Crystal; Case; Method; Remark; Result
Ruddlesden-Popper Sr2TiO4 with 2 Ti replaced by Hf per 4 formula units; minimum-energy configuration among those examined, no residual stress, sp. gr. P21/c; DFT (LDA); not checked against measurements; computed band gap 2.67 eV
α-PbO2-structured TiO2 with 2 Dy replacing Ti and 1 vacant O site for every 8 formula units; relaxed to zero stress, lowest-energy configuration sampled, SG P1; HSE06 on r²SCAN+rVV10 geometries; "not checked against measurements; the α-PbO2-type cell is probably only metastable; the α-PbO2-type cell is partly reconstructed; the α-PbO2-type cell's phonons weren't tested; 4f levels left out"; computed band gap 4.55 eV
Ti-alloyed polar Pca2₁ HfO2 with Ti on 6.25% of cation sites; epitaxial constraint: polar phase (001), biaxial strain -2%, orientation of lowest energy for this phase, 1 SQS, Hf30Ti2O64; HSE06 on r²SCAN+rVV10 geometries; not checked against measurements; computed band gap (counting any defect levels) 4.69 eV
cell of 16 MgO formula units in the NaCl structure with 2 Be substituting for Mg; lowest arrangement found, stress-free, space group Cc; DD-PBE0 on r²SCAN+rVV10 geometries; not checked against measurements; computed band gap 7.75 eV
Ge-doped tetragonal ZrO2 (P42/nmc) with 6.25% of the cation sites substituted; epitaxial constraint: polar phase (001), biaxial strain +3%, orientation of lowest energy for this phase, 1 SQS, Zr30Ge2O64; DFT (r2SCAN); "not checked against measurements; the tetragonal cell is distorted, and is tetragonal only on average"; computed band gap (counting any defect levels) 4.48 eV
wurtzite GaN with B on 16.7% of the cation sites; (0001) film at 0% biaxial strain, one quasi-random Ga40B8N48 cell, lowest unconstrained path found for polarization reversal in 48 formula units; HSE06 on r²SCAN+rVV10 geometries; -; computed band gap (at the transition state) 3.59 eV
(Mg, Hf)-codoped AlN in the rocksalt structure (12.5% and 12.5% of cation sites, respectively); stress-free, Al36Mg6Hf6N48 SQS supercell, one configuration; HSE06 on r²SCAN+rVV10 geometries; this method missed its lab check; computed band gap (counting any defect levels) 3.11 eV
4H-CdSnO3; P31c phase, no external stress; HSE06 on r²SCAN+rVV10 geometries; "not checked against measurements; the 4H hexagonal cell's phonons weren't tested"; computed band gap 2.52 eV